Computed values

stibnite Sb2S3 (space group Pnma), interstitial Si by DD-RSH-CAM (remark: a lower state may be missing; this method missed its lab check) => transition level above valence band (+4/+2) 0.84 eV, transition level below conduction band (+4/+2) 0.98 eV, transition level above valence band (+2/0) 1.46 eV, transition level below conduction band (+2/0) 0.35 eV
rhombohedral Bi2Te3, substitutional sodium on the bismuth site (Na_Bi) by DD-RSH-CAM + a hydrogenic model with r2SCAN's band mass (remark: spin-orbit coupling matters here, and is left out; this method missed its lab check) => transition level above valence band (0/-1) 0.00 eV, transition level below conduction band (0/-1) 0.70 eV, transition level above valence band (-1/-2) 0.00 eV, transition level below conduction band (-1/-2) 0.70 eV
AlSb (space group #216), substitutional potassium on the aluminum site (K_Al) by HSE06 hybrid DFT (remark: not converged with the cell's size; spin-orbit coupling matters here, and is left out) => transition level above valence band (0/-1) 0.52 eV, transition level below conduction band (0/-1) 1.24 eV
zinc-blende ZnS (space group F-43m), Pd on Zn's site by HSE06 hybrid DFT (remark: less sure for a partly filled d or f shell; a charge may not be stable; the host's gap may be too narrow) => transition level above valence band (-1/-2) 3.11 eV, transition level below conduction band (-1/-2) 0.27 eV
alpha-GeSe (space group Pnma), As on Se's site by HSE06 hybrid DFT (remark: may be too deep; a charge may not be stable; a less sure level; not checked against measurements) => transition level above valence band (+1/0) 0.00 eV, transition level below conduction band (+1/0) 1.36 eV
wurtzite BeO (space group P63mc), Pt on Be's site by r2SCAN with HSE06 band edges (remark: spin-orbit coupling matters here, and is left out; less sure for a partly filled d or f shell; an unsure finite-size correction; the host's gap may be too narrow) => transition level above valence band (+2/+1) 1.83 eV, transition level below conduction band (+2/+1) 7.73 eV, transition level above valence band (-2/-4) 8.29 eV, transition level below conduction band (-2/-4) 1.27 eV
cubic GaP, interstitial platinum atom (Pt_i) by DD-RSH-CAM (remark: a lower state may be missing; spin-orbit coupling matters here, and is left out; less sure for a partly filled d or f shell; this method missed its lab check) => transition level above valence band (+1/0) 0.41 eV, transition level below conduction band (+1/0) 1.90 eV
interstitial Co in amorphous GeSe, mean of per-cell minimum-energy sites by r2SCAN+rVV10 on r2SCAN geometries (remark: not checked against measurements; a learned potential made the glass) => transition level above valence band (+3/+2) 0.13 eV
interstitial Mo in amorphous GeSe, mean of per-cell minimum-energy sites by r2SCAN+rVV10 on r2SCAN geometries (remark: not checked against measurements; a learned potential made the glass; inside a band) => transition level above valence band (+3/+2) -0.02 eV
anatase TiO2, substitutional vanadium on the titanium site, net magnetization 0 μB (q = +1), 1 μB (q = 0) by DD-r2SCAN => transition level above valence band (+1/0) 2.19 eV, transition level below conduction band (+1/0) 1.78 eV
ordered AlSb0.75As0.25 (space group #215), substitutional oxygen on the arsenic site (O_As), ordered phase of the alloy by DD-RSH-CAM (remark: spin-orbit coupling matters here, and is left out; this method missed its lab check) => transition level above valence band (+1/-1) 0.78 eV, transition level below conduction band (+1/-1) 0.69 eV
α-quartz SiO2, vacancy–vacancy complex (V_O–V_O), μ_tot(q = +1) = 1 μB, μ_tot(q = 0) = 0 μB, q = 0 in a metastable atomic configuration by r2SCAN meta-GGA (remark: one charge is never the lowest (negative U); this method missed its lab check) => transition level above valence band (+1/0) 4.37 eV, transition level below conduction band (+1/0) 2.24 eV
CaF2 (space group Fm-3m), interstitial Cr by HSE06 hybrid DFT (remark: a lower state may be missing; less sure for a partly filled d or f shell; a charge may not be stable; the host's gap may be too narrow; this method missed its lab check) => transition level above valence band (-3/-4) 9.41 eV, transition level below conduction band (-3/-4) 0.03 eV
tetragonal rutile SnO2, substitutional mercury on the tin site (Hg_Sn), energetically preferred configuration in each charge state by DD-r2SCAN (remark: not checked against measurements) => transition level above valence band (0/-1) 2.19 eV, pressure coefficient of the transition level's height above the valence band (0/-1) 19 meV/GPa, pressure coefficient of the transition level's depth below the conduction band (0/-1) 34 meV/GPa
wurtzite AlN, substitutional rhenium on the aluminum site (Re_Al), net magnetization 1 μB (q = +1), 0 μB (q = 0) by r2SCAN meta-GGA (remark: this method missed its lab check) => transition level above valence band (+1/0) 2.72 eV, transition level below conduction band (+1/0) 2.18 eV
ordered Hf0.5Zr0.5O2 (space group #4), substitutional platinum on the zirconium site (Pt_Zr), ordered phase of the alloy by G₀W₀@r2SCAN + r2SCAN relaxation energies (remark: spin-orbit coupling matters here, and is left out; less sure for a partly filled d or f shell; the host's gap may be too narrow; not converged with the cell's size; not checked against measurements) => transition level above valence band (+1/0) 0.96 eV, transition level above valence band (0/-1) 2.82 eV, transition level above valence band (-1/-2) 2.97 eV, transition level above valence band (-2/-4) 4.11 eV
bixbyite Sc2O3, interstitial tungsten atom (W_i) by DD-RSH-CAM (remark: a lower state may be missing; spin-orbit coupling matters here, and is left out; less sure for a partly filled d or f shell; the host's gap may be too wide; this method missed its lab check) => transition level above valence band (+5/+4) 2.62 eV, transition level below conduction band (+5/+4) 4.65 eV, transition level above valence band (+4/+3) 2.98 eV, transition level below conduction band (+4/+3) 4.29 eV, transition level above valence band (+1/0) 5.36 eV, transition level below conduction band (+1/0) 1.92 eV
GaAlSb2 (space group P-4m2), Re on Al's site, an ordered alloy by HSE06 hybrid DFT (remark: spin-orbit coupling matters here, and is left out; less sure for a partly filled d or f shell) => transition level above valence band (+1/0) 0.12 eV, transition level below conduction band (+1/0) 0.97 eV
Y adatom on a freestanding 1T-phase PtSe2 monolayer by r2SCAN+rVV10 (remark: such values missed their lab check) => transition level above valence band (+2/+1) -0.40 eV, transition level below conduction band (+2/+1) 1.97 eV, transition level relative to the vacuum level (+2/+1) -6.35 eV
zinc-blende InP, substitutional niobium on the indium site (Nb_In), energetically preferred configuration in each charge state by DD-r2SCAN => transition level above valence band (+1/0) 0.62 eV, pressure coefficient of the transition level's height above the valence band (+1/0) -6 meV/GPa, pressure coefficient of the transition level's depth below the conduction band (+1/0) 93 meV/GPa
InAl3As4 (space group P-43m), Br on As's site, an ordered alloy by HSE06 hybrid DFT => transition level above valence band (+2/0) 1.50 eV, transition level below conduction band (+2/0) 0.66 eV
hafnon (HfSiO4), phosphorus–silicon complex (P_Si–Si_Hf), energetically preferred configuration in each charge state by DD-r2SCAN (remark: not checked against measurements) => transition level above valence band (+1/0) 5.89 eV, pressure coefficient of the transition level's height above the valence band (+1/0) 67 meV/GPa, pressure coefficient of the transition level's depth below the conduction band (+1/0) -43 meV/GPa
ordered PbZr0.5Ti0.5O3 (space group #160), interstitial gold atom (Au_i) by HSE06 hybrid DFT (remark: a lower state may be missing; spin-orbit coupling matters here, and is left out; less sure for a partly filled d or f shell; an unsure finite-size correction; the host's gap is unsure; this method missed its lab check) => transition level above valence band (+5/+3) 0.48 eV, transition level below conduction band (+5/+3) 3.44 eV
zircon-type ZrSiO4, interstitial platinum atom (Pt_i) by HSE06 hybrid DFT (remark: a lower state may be missing; spin-orbit coupling matters here, and is left out; less sure for a partly filled d or f shell; a charge may not be stable; the host's gap may be too narrow; this method missed its lab check) => transition level above valence band (+1/0) 3.01 eV, transition level below conduction band (+1/0) 3.44 eV
Co adatom on a freestanding 1T-phase SnS2 monolayer by r2SCAN+rVV10 (remark: the adatom has sunk in, nearly as a split interstitial; such values missed their lab check) => transition level above valence band (+1/0) 1.31 eV, transition level below conduction band (+1/0) 0.64 eV, transition level relative to the vacuum level (+1/0) -5.80 eV
monoclinic HfO2, aluminum–aluminum complex (Al_Hf–Al_Hf), μ_tot(q = 0) = 0 μB, μ_tot(q = -1) = 1 μB, q = -1 in a metastable atomic configuration by HISS (remark: one charge is never the lowest (negative U); this method missed its lab check) => transition level above valence band (0/-1) 2.99 eV, transition level below conduction band (0/-1) 3.59 eV
ordered Mg0.75Cd0.25Te (space group #215), substitutional phosphorus on the magnesium site (P_Mg), ordered phase of the alloy by DD-RSH-CAM (remark: spin-orbit coupling matters here, and is left out) => transition level above valence band (+2/+1) 0.60 eV, transition level below conduction band (+2/+1) 2.76 eV, transition level above valence band (+1/0) 1.83 eV, transition level below conduction band (+1/0) 1.53 eV, transition level above valence band (0/-1) 2.28 eV, transition level below conduction band (0/-1) 1.08 eV
titanium adatom defect on an unsupported 2H-MoS2 monolayer with 2% in-plane biaxial tensile strain by dielectric-dependent range-separated hybrid r2SCAN (remark: such values missed their lab check) => transition level above valence band (+2/+1) 0.51 eV, transition level below conduction band (+2/+1) 1.73 eV, transition level relative to the vacuum level (+2/+1) -6.00 eV, transition level above valence band (+1/0) 0.93 eV, transition level below conduction band (+1/0) 1.30 eV, transition level relative to the vacuum level (+1/0) -5.57 eV
zinc-blende BN, substitutional vanadium on the boron site, net magnetization 1 μB (q = +1), 2 μB (q = 0) by DD-r2SCAN => transition level above valence band (+1/0) 2.14 eV, transition level below conduction band (+1/0) 4.54 eV
tetragonal PbTiO3, substitutional phosphorus on the oxygen site (P_O), 2c Wyckoff site, 2 Ti neighbors, mean distance 1.97 Å by DD-RSH-CAM (remark: a charge may not be stable; this method missed its lab check) => transition level above valence band (+6/+5) 2.02 eV, transition level below conduction band (+6/+5) 1.84 eV
diamond cubic Si (space group #227), tellurium–tellurium complex (Te_Si–Te_Si), net magnetization 0 μB (q = +2), 1 μB (q = +1) by DD-r2SCAN (remark: it has rearranged away from the named sites) => transition level above valence band (+2/+1) 0.75 eV, transition level below conduction band (+2/+1) 0.40 eV
ordered inverse spinel Zn2SnO4 (space group #91), substitutional lanthanum on the tin site (La_Sn) by HSE06 hybrid DFT (remark: less sure for a partly filled d or f shell; a charge may not be stable; the carriers may be the host's own; the host's gap may be too narrow; not checked against measurements) => transition level above valence band (+1/0) 0.74 eV, transition level below conduction band (+1/0) 2.57 eV